Q: What does DFT (PBEsol) give for Mn<sub>3</sub>B<sub>4</sub> in No. 71?
A: The average DOS within approximately ±0.2 eV of the Fermi level is 0.627 states/eV per atom, the degree of spin polarisation around E<sub>F</sub> is 18.02 % and the maximum atom-resolved spin moment is 1.572 μ_B.
When it is measured, the ordered moment is 0.44 μB (orthorhombic, for Mn, 4.2 K, Mn II site).

Q: What does TASK give for the (100) facet of NbCoAl in No. 62 (slab thickness = 12.1 Å)?
A: The average DOS within approximately ±0.2 eV of the Fermi level is 0.748 states/eV per atom.

Q: What does r2SCAN+SOC give for SrLaSi<sub>3</sub> in No. 63?
A: The average DOS within approximately ±0.2 eV of the Fermi level is 0.501 states/eV per atom.

Task: estimate the GAM result for the (100) surface of Fe4Pd5 in I4/mmm (8.0 Å film).
Answer: average DOS within approximately ±0.2 eV of the Fermi level 0.911 states/eV per atom, degree of spin polarisation around E<sub>F</sub> -74.83 % and maximum atom-resolved spin moment 3.127 μ_B